Calculated properties

* tetragonal HfMgSc2 in P4/mmm: r²SCAN+rVV10 elongation of the equilibrium shape 1, flatness of the equilibrium shape 1.2, share of the equilibrium shape on its main form of face 24.7 %, mean surface energy of the equilibrium shape 1.44 J/m², formation energy of a 5 nm particle 0.252 eV per atom, sphericity of the equilibrium shape 0.94
* Y15MoPt16P16 in Fmm2, no spin: r2SCAN volume 19 Å³/atom
* monoclinic Cd4Au2Mg5 in C2/m: r2SCAN magnetic moment 0.0 μB/atom
* EuNiIn5 in P4/mmm: r2SCAN largest atomic moment 6.81 μB, magnetisation 0.00 T, size of the spin polarisation at Fermi level 0.00 %, lead of parallel spins over the best other order -24 meV per magnetic atom